H$_2$O$_2$-induced Si–Ge bond oxidation with F⁻ participation in aqueous medium for a cluster mimicking SiGe (Si(OH)$_3$-GeH$_3$), nonconcerted oxidation, 3 additional explicit H₂O, 1 M preformed etchant complex by PBE0-D3(BJ)/SMD//B3LYP-D4 (remark: this method missed its lab check; ωB97M-V's barriers for Ge and SiGe are far above those from measured etch rates) → Gibbs energy barrier at 25 °C (largest rise from the reactants or any minimum reached first) 47.7 kJ/mol, log10 of the Eyring rate per bond in s⁻¹ (25 °C, 1 mol/L of preassociated etchant) 4.4
the aqueous cleavage of the Si-Si bond of SiH2-Si on an edge of a ten-atom cage cut from silicon and capped with H, as on a (100) face (a cluster model of silicon) by HF with H3O⁺, 3 further explicit waters, etchant at 1 mol/L, its parts already together, an alternative to the lowest path found, associative path by LC-ωPBE-D3(BJ)/SMD//B3LYP-D4 (remark: this method missed its lab check) → Gibbs energy barrier at 25 °C (largest rise from the reactants or any minimum reached first) 151.9 kJ/mol
wet-etch step in which HBr in water breaks the Al-N bond of the AlN cluster model AlCl2(H2O)-NH2, pathway with the new ligand coordinating to the metal first, 3 additional explicit waters, preformed etchant complex at 1 mol/L by PBE0-D3(BJ)/SMD//B3LYP-D4 (remark: this method missed its lab check; the metal has fewer neighbors than in many solids, so may react far more easily than its film; the metal may hold too few waters; ωB97M-V's barriers on metals are below measured ones) → Gibbs energy barrier at 25 °C (largest rise from the reactants or any minimum reached first) 92.3 kJ/mol, log10 of the Eyring rate per bond in s⁻¹ (25 °C, 1 mol/L of preassociated etchant) -3.4
the aqueous cleavage of the Si-O bond of Si((CH2)3NH2)(OH)2-OSiH3 (a cluster model of a low-k film or a silane's monolayer) by water (helped by H3PO4), 3 further explicit waters, etchant at 1 mol/L, associative path by PBE0-D3(BJ)/SMD//B3LYP-D4 (remark: this method missed its lab check) → Gibbs energy barrier at 25 °C (largest rise from the reactants or any minimum reached first) 71.4 kJ/mol, log10 of the Eyring rate per bond in s⁻¹ (25 °C, 1 mol/L of etchant) 0.3
water-induced Hf–O bond scission in aqueous Hf(OH)$_3$-OHf(OH)$_3$ (a molecular model of HfO$_2$), hydrolytic cleavage in neat water with 6 additional explicit waters by LC-ωPBE-D3(BJ)/SMD//B3LYP-D4 (remark: this method missed its lab check; the metal has fewer neighbors than in many solids, so may react far more easily than its film; the metal may hold too few waters; ωB97M-V's barriers on metals are below measured ones; forms with a further bridge, which can be much lower, were left out) → Gibbs energy barrier at 25 °C (largest rise from the reactants or any minimum reached first) 53.8 kJ/mol, log10 of the Eyring rate per bond in s⁻¹ (25 °C, in pure water) 3.4
water-induced Ge–Ge bond scission in the Ge(GeH$_3$)(OH)$_2$-GeH$_3$ cluster model of germanium in aqueous solution, no further explicit waters, etchant at 1 mol/L, direct path with no adduct by ωB97M-V/C-PCM//B3LYP-D4 (remark: this method missed its lab check; ωB97M-V's barriers for Ge and SiGe are far above those from measured etch rates) → Gibbs energy barrier at 25 °C (largest rise from the reactants or any minimum reached first) 166.4 kJ/mol, log10 of the Eyring rate per bond in s⁻¹ (25 °C, in pure water) -16.4
Si–C bond-breaking reaction of SiF$_3$-C(SiH$_3$)$_3$ (a cluster modeling SiC or SiCO) with F⁻ in water, associative attack at 1 molar etchant, with 3 more water molecules included explicitly by r2SCAN-D4/SMD//B3LYP-D4 (remark: this method missed its lab check; rough, as its top isn't a saddle) → Gibbs energy barrier at 25 °C (largest rise from the reactants or any minimum reached first) 81.4 kJ/mol, log10 of the Eyring rate per bond in s⁻¹ (25 °C, 1 mol/L of etchant) -1.5
aqueous cleavage of the Si-O bond of Si(OH)3-OB(OH)3⁻ (a cluster model of borosilicate glass) by F⁻ with NH4⁺, associative route in 1 M pre-associated etchant with 3 extra explicit solvent waters by LC-ωPBE-D3(BJ)/SMD//B3LYP-D4 (remark: this method missed its lab check) → Gibbs energy barrier at 25 °C (largest rise from the reactants or any minimum reached first) 54.9 kJ/mol, log10 of the Eyring rate per bond in s⁻¹ (25 °C, 1 mol/L of preassociated etchant) 3.2
Si–O bond cleavage by aqueous OH⁻ at Si(OH)$_2$-O in the Si(OH)$_2$O(SiH$_2$O) ring (a cluster model of strained SiO$_2$), 3 additional explicit water molecules, 1 M etchant, associative mechanism, second alternative to the lowest pathway found by ωB97M-V/C-PCM//B3LYP-D4 (remark: this method missed its lab check) → Gibbs energy barrier at 25 °C (largest rise from the reactants or any minimum reached first) 46.9 kJ/mol
Zr–O scission by 2 HF(aq) in the Zr(OH)$_3$-OZr(OH)$_3$ cluster representing ZrO$_2$, with 3 extra explicit solvent waters and 1 molar etchant (already assembled), an alternative to the lowest-lying pathway found, new ligand first attaches to the metal center by ωB97M-V/SMD//B3LYP-D4 (remark: this method missed its lab check; the metal has fewer neighbors than in many solids, so may react far more easily than its film; the metal may hold too few waters; ωB97M-V's barriers on metals are below measured ones; forms with a further bridge, which can be much lower, were left out) → Gibbs energy barrier at 25 °C (largest rise from the reactants or any minimum reached first) 56.4 kJ/mol
wet-etch reaction in which aqueous HF$_2$⁻ breaks the Ge-Ge bond of germanium modeled as a Ge(GeH$_3$)(OH)F-GeH$_3$ cluster, associative attack at 1 molar etchant, with 3 more water molecules included explicitly by ωB97M-V/SMD//B3LYP-D4 (remark: this method missed its lab check; ωB97M-V's barriers for Ge and SiGe are far above those from measured etch rates) → Gibbs energy barrier at 25 °C (largest rise from the reactants or any minimum reached first) 124.6 kJ/mol, log10 of the Eyring rate per bond in s⁻¹ (25 °C, 1 mol/L of etchant) -9.0, log10 of the second-order Eyring rate constant per bond in L mol⁻¹ s⁻¹ (25 °C, dilute limit) -9.0
the aqueous oxidation of the Si-Si bond of SiH(OSiH3)(SiH3)-SiH3 (a cluster model of silicon's native oxide) by ClO⁻, 3 further explicit waters, etchant at 1 mol/L, a second alternative to the lowest path found, multistep oxidation by ωB97M-V/SMD//B3LYP-D4 (remark: this method missed its lab check; only the oxidant's O transfer was searched, and its Cl transfer may be much faster) → Gibbs energy barrier at 25 °C (largest rise from the reactants or any minimum reached first) 47.6 kJ/mol
wet-chemical oxidation of the Si-H bond in a Si(SiH$_3$)$_3$-H cluster representing silicon by aqueous HO$_2$⁻, additional explicit waters: none, etchant: 1 mol/L, oxidation mechanism: stepwise by LC-ωPBE-D3(BJ)/SMD//B3LYP-D4 (remark: this method missed its lab check; B3LYP-D4 and ωB97M-V disagree, so the saddle may be misplaced; with so few waters the barrier may be far off) → Gibbs energy barrier at 25 °C (largest rise from the reactants or any minimum reached first) 94.0 kJ/mol, log10 of the Eyring rate per bond in s⁻¹ (25 °C, 1 mol/L of etchant) -3.7
HF/HCl attack on the Si–O bond of Si(NH$_2$)$_2$(OH)–OSiH$_3$ (SiON cluster model) in water, explicit solvation by 3 extra waters, 1 molar etchant in preassociated form, associative channel, distinct from the lowest channel identified by PBE0-D3(BJ)/SMD//B3LYP-D4 (remark: this method missed its lab check) → Gibbs energy barrier at 25 °C (largest rise from the reactants or any minimum reached first) 46.3 kJ/mol
wet-etch reaction in which HF in water breaks the Si-Si bond of silicon modeled as a SiH$_2$(SiH$_3$)-SiH$_3$ cluster, associative attack at 1 molar etchant, with 2 more water molecules included explicitly by r2SCAN-D4/SMD//B3LYP-D4 (remark: this method missed its lab check) → Gibbs energy barrier at 25 °C (largest rise from the reactants or any minimum reached first) 115.5 kJ/mol, log10 of the Eyring rate per bond in s⁻¹ (25 °C, 1 mol/L of etchant) -7.4
the aqueous cleavage of the Ge-O bond of Ge(OH)3-OGe(OH)3 (a cluster model of GeO2) by OH⁻, 6 further explicit waters, etchant at 1 mol/L, associative path by r2SCAN-D4/SMD//B3LYP-D4 (remark: this method missed its lab check) → Gibbs energy barrier at 25 °C (largest rise from the reactants or any minimum reached first) 23.0 kJ/mol, log10 of the Eyring rate per bond in s⁻¹ (25 °C, 1 mol/L of etchant) 8.8
Zr–O bond-breaking reaction of the ZrO$_2$ model cluster Zr(OH)$_3$-OZr(OH)$_3$ with HO$_2$⁻ (O–O bond retained) in water, with 3 more explicit water molecules and 1 mol dm⁻³ etchant, entering group attaches to the metal first, not the most favourable route found by ωB97M-V/C-PCM//B3LYP-D4 (remark: this method missed its lab check; the metal has fewer neighbors than in many solids, so may react far more easily than its film; the metal may hold too few waters; ωB97M-V's barriers on metals are below measured ones; forms with a further bridge, which can be much lower, were left out) → Gibbs energy barrier at 25 °C (largest rise from the reactants or any minimum reached first) 43.4 kJ/mol
the aqueous cleavage of the Ge-O bond of Ge(OH)3-OGe(OH)3 (a cluster model of GeO2) by water, 2 further explicit waters, in pure water, associative path by ωB97M-V/C-PCM//B3LYP-D4 (remark: this method missed its lab check) → Gibbs energy barrier at 25 °C (largest rise from the reactants or any minimum reached first) 67.0 kJ/mol, log10 of the Eyring rate per bond in s⁻¹ (25 °C, in pure water) 1.1
Ge(SiH$_3$)$_2$(OH)-GeH$_3$ + H$_2$O$_2$ reaction in water (Ge-Ge bond oxidation, SiGe cluster model), +3 explicit H₂O, c(etchant) = 1 mol/L, stepwise oxidation, alternative to the most favorable path found by ωB97M-V/SMD//B3LYP-D4 (remark: this method missed its lab check; ωB97M-V's barriers for Ge and SiGe are far above those from measured etch rates) → Gibbs energy barrier at 25 °C (largest rise from the reactants or any minimum reached first) 154.7 kJ/mol
Al–N bond cleavage in Al(OH)F(H$_2$O)-NHAl(OH)$_2$(H$_2$O) (a cluster model of AlN) by HCl in aqueous solution, microsolvated by 3 additional H2O, c(preassociated etchant) = 1 mol/L, entering ligand first adds to the metal center by r2SCAN-D4/SMD//B3LYP-D4 (remark: this method missed its lab check; the metal has fewer neighbors than in many solids, so may react far more easily than its film; the metal may hold too few waters; ωB97M-V's barriers on metals are below measured ones; forms with a further bridge, which can be much lower, were left out) → Gibbs energy barrier at 25 °C (largest rise from the reactants or any minimum reached first) 84.2 kJ/mol, log10 of the Eyring rate per bond in s⁻¹ (25 °C, 1 mol/L of preassociated etchant) -2.0
Si(OH)3-NHSi(OH)3 + NH4⁺/HF2⁻ reaction in water (Si–N cleavage, silicon nitride cluster model), associative mechanism, 3 additional explicit waters, preformed etchant complex at 1 mol/L by ωB97M-V/C-PCM//B3LYP-D4 (remark: this method missed its lab check; ωB97M-V's Si-N barriers are far below those from measured etch rates) → Gibbs energy barrier at 25 °C (largest rise from the reactants or any minimum reached first) 57.5 kJ/mol, log10 of the Eyring rate per bond in s⁻¹ (25 °C, 1 mol/L of preassociated etchant) 2.7
aqueous-phase hydrolysis of the Si-Ge linkage by H$_3$O⁺ in the Si(GeH$_3$)$_2$(OH)-GeH$_3$ cluster representing SiGe, direct mechanism with no adduct intermediate, 3 additional explicit waters, etchant concentration 1 mol/L by LC-ωPBE-D3(BJ)/SMD//B3LYP-D4 (remark: this method missed its lab check; probably too high, as the hydronium must stay beside the bond; ωB97M-V's barriers for Ge and SiGe are far above those from measured etch rates) → Gibbs energy barrier at 25 °C (largest rise from the reactants or any minimum reached first) 156.0 kJ/mol, log10 of the Eyring rate per bond in s⁻¹ (25 °C, 1 mol/L of etchant) -14.5
aqueous reaction in which H$_2$O$_2$ oxidizes the germanium cluster model GeH(GeH$_3$)(OH)-H at its Ge–H bond, 3 additional explicit water molecules, 1 M etchant, stepwise oxidation by PBE0-D3(BJ)/SMD//B3LYP-D4 (remark: this method missed its lab check; ωB97M-V's barriers for Ge and SiGe are far above those from measured etch rates) → Gibbs energy barrier at 25 °C (largest rise from the reactants or any minimum reached first) 143.4 kJ/mol, log10 of the Eyring rate per bond in s⁻¹ (25 °C, 1 mol/L of etchant) -12.3
Si-O bond-breaking step in the wet etch of Si(CH$_3$)(OH)$_2$-OSi(OH)$_3$ (low-k organosilicate glass cluster model) by aqueous HF with HCl, associative route in 1 M pre-associated etchant with 3 extra explicit solvent waters by ωB97M-V/C-PCM//B3LYP-D4 (remark: this method missed its lab check) → Gibbs energy barrier at 25 °C (largest rise from the reactants or any minimum reached first) 42.8 kJ/mol, log10 of the Eyring rate per bond in s⁻¹ (25 °C, 1 mol/L of preassociated etchant) 5.3
hydrolytic cleavage in water of the silicon–bromine bond on a halogen-etched silicon surface modeled as a Si(SiH$_3$)$_3$–Br cluster, pure water, 6 explicit water molecules added, via the associative pathway by ωB97M-V/C-PCM//B3LYP-D4 (remark: this method missed its lab check; rough, as its top isn't a saddle) → Gibbs energy barrier at 25 °C (largest rise from the reactants or any minimum reached first) 29.5 kJ/mol, log10 of the Eyring rate per bond in s⁻¹ (25 °C, in pure water) 7.6
Ga–O bond cleavage in GaCl$_2$(H$_2$O)-OGa(OH)$_2$(H$_2$O) (a cluster model of Ga$_2$O$_3$) by H$_3$PO$_4$ in aqueous solution, 3 added explicit waters, c(etchant) = 1 mol/L, via initial addition of the new group to the metal by PBE0-D3(BJ)/SMD//B3LYP-D4 (remark: this method missed its lab check; a structure keeps a stray imaginary mode; the metal has fewer neighbors than in many solids, so may react far more easily than its film; the metal may hold too few waters; ωB97M-V's barriers on metals are below measured ones; forms with a further bridge, which can be much lower, were left out) → Gibbs energy barrier at 25 °C (largest rise from the reactants or any minimum reached first) 38.2 kJ/mol, log10 of the Eyring rate per bond in s⁻¹ (25 °C, 1 mol/L of etchant) 6.1
the aqueous cleavage of the Si-C bond of SiF3-C2H5 (a cluster model of a low-k film, as made or after a plasma) by OH⁻, 3 further explicit waters, etchant at 1 mol/L, associative path by ωB97M-V/C-PCM//B3LYP-D4 (remark: this method missed its lab check) → Gibbs energy barrier at 25 °C (largest rise from the reactants or any minimum reached first) 139.2 kJ/mol, log10 of the Eyring rate per bond in s⁻¹ (25 °C, 1 mol/L of etchant) -11.6
aqueous cleavage of the Si-O bond of Si((CH2)3NH2)(OH)2-OSiH3 (a cluster model of a low-k film or a silane's monolayer) by acid hydrolysis with H3O⁺, 3 extra explicit H2O, [etchant] = 1 M, associative alternative to the lowest pathway found by LC-ωPBE-D3(BJ)/SMD//B3LYP-D4 (remark: this method missed its lab check) → Gibbs energy barrier at 25 °C (largest rise from the reactants or any minimum reached first) 89.7 kJ/mol
Si–O bond cleavage in SiF$_3$-OSiF$_3$ (a cluster model of SiO$_2$) by H$_3$PO$_4$ in aqueous solution, 3 extra explicit H2O, [etchant] = 1 M, associative alternative to the lowest pathway found by ωB97M-V/SMD//B3LYP-D4 (remark: this method missed its lab check) → Gibbs energy barrier at 25 °C (largest rise from the reactants or any minimum reached first) 54.6 kJ/mol
aqueous cleavage of the Si-Si bond of Si(OH)-Si at a corner of a ten-atom cage cut from silicon and capped with H, as on a (111) face (a cluster model of silicon) by acid hydrolysis with H3O⁺, direct mechanism with no adduct intermediate, 3 additional explicit waters, etchant concentration 1 mol/L by ωB97M-V/SMD//B3LYP-D4 (remark: this method missed its lab check; probably too high, as the hydronium must stay beside the bond) → Gibbs energy barrier at 25 °C (largest rise from the reactants or any minimum reached first) 154.4 kJ/mol, log10 of the Eyring rate per bond in s⁻¹ (25 °C, 1 mol/L of etchant) -14.3, log10 of the second-order Eyring rate constant per bond in L mol⁻¹ s⁻¹ (25 °C, dilute limit) -14.3
the aqueous oxidation of the Si-H bond of Si(SiH3)(OH)2-H (a cluster model of silicon) by H2O2 with HCl, 3 further explicit waters, etchant at 1 mol/L, its parts already together, multistep oxidation by LC-ωPBE-D3(BJ)/SMD//B3LYP-D4 (remark: this method missed its lab check) → Gibbs energy barrier at 25 °C (largest rise from the reactants or any minimum reached first) 120.8 kJ/mol, log10 of the Eyring rate per bond in s⁻¹ (25 °C, 1 mol/L of preassociated etchant) -8.4
B–N bond rupture of B(NH$_2$)(OH)–NHB(NH$_2$)$_2$, a boron nitride cluster model, by water-solvated HF, associative attack at 1 molar etchant, with 3 more water molecules included explicitly by ωB97M-V/SMD//B3LYP-D4 (remark: this method missed its lab check; probably overstates the barrier, as another protonated group would leave first) → Gibbs energy barrier at 25 °C (largest rise from the reactants or any minimum reached first) 38.6 kJ/mol, log10 of the Eyring rate per bond in s⁻¹ (25 °C, 1 mol/L of etchant) 6.0